DFT results

## cubic Y2O3 (No. 206), Hf-for-Y substitution, charge 0, spin 1/2, on the Y site with 6 O at a mean 2.28 Å, about C1 symmetry, nucleus: Y with 6 O at 2.27 to 2.36 Å, 3.82 Å from the atom with the most spin
r2SCAN on HSE06 geometries results
remark: hardly checked against measurements for such a metal; the orbital term is left out, and may be large; the isotropic part lacks core polarization
isotropic ⁸⁹Y hyperfine coupling a: -27.0 MHz
axial ⁸⁹Y hyperfine coupling b (A∥ = a + 2b): -1.31 MHz

## m-ZrO2, Y-for-Zr substitution neighboring a N-for-O substitution, charge +3, spin 1/2, on the O site with 3 Zr at a mean 2.09 Å, about C1 symmetry, nucleus: Y with 6 O at 2.16 to 2.35 Å, part of the defect, 3.63 Å from the atom with the most spin
HSE06 hybrid DFT results
remark: the isotropic part lacks core polarization
isotropic ⁸⁹Y hyperfine coupling a: -0.22 MHz
axial ⁸⁹Y hyperfine coupling b (A∥ = a + 2b): -0.12 MHz

## alpha-Al2O3, Y-for-Al substitution neighboring a C-for-Al substitution, charge 0, spin 1/2, about C1 symmetry, nucleus: Y with 7 O at 1.98 to 2.98 Å, part of the defect, 3.19 Å from the atom with the most spin
HSE06 hybrid DFT results
remark: the isotropic part lacks core polarization
isotropic ⁸⁹Y hyperfine coupling a: -8.41 MHz
axial ⁸⁹Y hyperfine coupling b (A∥ = a + 2b): -0.68 MHz

## A-La2O3, Y-for-La substitution, charge +1, spin 1/2, about C1 symmetry, nucleus: Y with 7 O at 2.19 to 2.92 Å, part of the defect, 2.92 Å from the atom with the most spin
DD-PBE0 on HSE06 geometries results
remark: the isotropic part lacks core polarization
isotropic ⁸⁹Y hyperfine coupling a: 5.60 MHz
axial ⁸⁹Y hyperfine coupling b (A∥ = a + 2b): -0.33 MHz

## wurtzite AlN (No. 186), Y-for-Al substitution neighboring a Hf-for-Al substitution, charge -1, spin 1, about Cs symmetry, nucleus: Y with 5 N at 2.18 to 2.97 Å, part of the defect, 2.92 Å from the atom with the most spin
DD-PBE0 on HSE06 geometries results
remark: hardly checked against measurements for such a metal; the orbital term is left out, and may be large; the isotropic part lacks core polarization
isotropic ⁸⁹Y hyperfine coupling a: -16.8 MHz
axial ⁸⁹Y hyperfine coupling b (A∥ = a + 2b): -3.51 MHz

## ordered Hf0.5Zr0.5O2 (No. 7), Y-for-Hf substitution, polar orthorhombic phase, Hf and Zr in alternate (001) planes, charge +1, spin 1, about C1 symmetry, nucleus: Y with 7 O at 2.15 to 2.40 Å, part of the defect, 4.63 Å from the atom with the most spin
PBEsol on HSE06 geometries results
remark: a lower, rearranged state exists; the defect's images may have set the spin's place; the isotropic part lacks core polarization
isotropic ⁸⁹Y hyperfine coupling a: -0.64 MHz
axial ⁸⁹Y hyperfine coupling b (A∥ = a + 2b): -0.55 MHz

## rutile SnO2, Y-for-Sn substitution, charge 0, spin 1/2, about Cs symmetry, nucleus: Y with 6 O at 2.13 to 2.38 Å, part of the defect, 2.38 Å from the atom with the most spin
DD-PBE0 on HSE06 geometries results
remark: the isotropic part lacks core polarization
isotropic ⁸⁹Y hyperfine coupling a: 4.44 MHz
axial ⁸⁹Y hyperfine coupling b (A∥ = a + 2b): 0.20 MHz

## HfO2 (Pca21), Si on Hf's site next to Y on Hf's site, charge 0, spin 1/2, about C1 symmetry, nucleus: Y with 8 O at 2.21 to 2.81 Å, part of the defect, 4.44 Å from the atom with the most spin
DD-PBE0 on HSE06 geometries results
remark: a lower, rearranged state exists; the electron may be partly the host's own; the isotropic part lacks core polarization
isotropic ⁸⁹Y hyperfine coupling a: 0.09 MHz
axial ⁸⁹Y hyperfine coupling b (A∥ = a + 2b): 0.03 MHz

## O4 Si1 Zr1 (No. 141), Y-for-Zr substitution neighboring an Al-for-Si substitution, charge -1, spin 1/2, about Cs symmetry, nucleus: Y with 8 O at 2.18 to 2.41 Å, part of the defect, 2.3 Å from the atom with the most spin
PBEsol on HSE06 geometries results
remark: the isotropic part lacks core polarization
isotropic ⁸⁹Y hyperfine coupling a: 3.28 MHz
axial ⁸⁹Y hyperfine coupling b (A∥ = a + 2b): 0.10 MHz